Calculated properties

Crystal & Space group & Theory & Result \\
\hline
Ba$_{7}$Au$_{4}$O & C2/m & r2SCAN & electrons per atom (filled shells, Ba 5p) 5.9; band centre from the Fermi level (filled shells, Ba 5p) -14.41 eV; electrons per atom (filled shells, Au 5d) 9.8; band centre from the Fermi level (filled shells, Au 5d) -4.70 eV; electrons per atom (filled shells, O 2p) 5.3; band centre from the Fermi level (filled shells, O 2p) -3.25 eV \\
Ba3CaSi2 & Ibam & r2SCAN & gap slope with pressure -121 meV/GPa; computed gap slope with log volume 2.50 eV; computed least direct gap slope with log volume 2.50 eV; hydrostatic bulk modulus 20.6 GPa \\